Computed values

HSE06 run on Sc₃AlO₆ [R-3] finished: calculated band gap = 6.31 eV
r2SCAN run on Sc₉Co₄Ga₃ [P4/mmm] finished: calculated band gap = 0.00 eV
HSE06 run on RaSiO3 [C2/c] finished: calculated band gap = 5.75 eV
r2SCAN+rVV10 run on chalcopyrite BeGeP₂ finished: calculated band gap = 1.10 eV